K2PtF4 [P4/mmm]
functional: MS2
remark: doubtful
average electron effective mass: 2.01 m₀

Na2HfBr2I4 [C2/m]
functional: DFT (r2SCAN)
average electron effective mass: 1.28 m₀

SrCaPb2TeSeS2 [Pm]
functional: r2SCAN-L
average electron effective mass: 0.28 m₀

indium gallium selenide (InGaSe3) [Cmc21]
functional: rVV10
average electron effective mass: 0.08 m₀

calcium zinc oxide (Ca2ZnO3) [P-3m1]
functional: DFT (PBEsol)
average electron effective mass: 0.38 m₀

calcium lead oxide (Ca3PbO5) [P-43m]
functional: DFT (PBEsol)
average electron effective mass: 0.33 m₀

CaS2 [I4/mcm]
functional: DFT (PBEsol)
average electron effective mass: 0.55 m₀

RbClF [I4/mmm]
functional: DFT (r2SCAN)
average electron effective mass: 1.78 m₀

thallium rhodium fluoride (TlRhF6) [R-3]
functional: hybrid DFT (HSE06)
average electron effective mass: 1.27 m₀

ordered In0.25Ga0.5Al0.25Sb0.25P0.75 [Pm]
functional: TASK
remark: doubtful
average electron effective mass: 0.18 m₀

ordered GaSb0.2As0.8 [I-4]
functional: DFT (PBEsol)
remark: doubtful: the gap is so narrow that the bands may be inverted
average electron effective mass: 0.02 m₀

Cs2TeBr4I2 [I4/mmm]
functional: DFT (PBEsol)
average electron effective mass: 0.32 m₀

ordered Rb0.5K0.5MgAs [P4mm]
functional: DFT (PBEsol)
average electron effective mass: 0.13 m₀

BeMg3Te3S [Cm]
functional: DFT (r2SCAN)
average electron effective mass: 0.43 m₀

KC2S2 [I4/mmm]
functional: DFT (r2SCAN)
average electron effective mass: 1.58 m₀

yttrium zirconium niobium oxide (YZr2NbO8) [I-4]
functional: DFT (PBEsol)
average electron effective mass: 2.01 m₀

LiAgAl2Te2Se2 [C2]
functional: DFT (PBEsol)
average electron effective mass: 0.17 m₀

zinc lead iodide (ZnPb2I6) [C2/m]
functional: rVV10
average electron effective mass: 0.45 m₀

CsKNaAu3Bi2 [R3m]
functional: r2SCAN+SOC
remark: doubtful: the gap is so narrow that the bands may be inverted
average electron effective mass: 0.07 m₀

In4GeO8 [C2/m]
functional: r2SCAN+rVV10
average electron effective mass: 0.22 m₀

beryllium zinc selenide (BeZn4Se5) [I-4]
functional: DFT (r2SCAN)
average electron effective mass: 0.15 m₀

K4InI3Br2 [C2/m]
functional: DFT (r2SCAN)
remark: doubtful
average electron effective mass: 0.41 m₀

hafnium titanium tin carbide (HfTi2SnC4) [P3m1]
functional: optB88-vdW
remark: doubtful
average electron effective mass: 0.49 m₀

ordered Ba0.25Sr0.75S [P4/mmm]
functional: DFT (r2SCAN)
remark: doubtful
average electron effective mass: 0.44 m₀